crystal, space group, system, experimental value, functional, result
tetragonal LaCo2B2C, I4/mmm, NM calculation, -, r2SCAN, calculated density 7.01 g/cc; cohesion energy 5.84 eV atom⁻¹; DOS at EF 0.71 per eV per atom
tetragonal rubidium sodium copper selenide RbNaCu2Se4, P4/m, -, -, r2SCAN, calculated density 4.56 g/cc; energy relative to competing phases 49 meV atom⁻¹
beta-SbO2, C2/c, -, "SbO2 (cervantite, Pna21): density = 6.641 g/cm³ (calculated from X-ray cell); SbO2 (phase not stated): cohesive energy = 4.1853 eV per atom (0 K)", r2SCAN, calculated density 6.61 g/cc; energy relative to competing phases -85 meV atom⁻¹; cohesion energy 4.24 eV atom⁻¹
hexagonal Gd-Co-Be compound GdCo3Be2, P6/mmm, -, -, r2SCAN, calculated density 7.82 g/cc; cohesion energy 4.45 eV atom⁻¹; DOS at EF 0.38 per eV per atom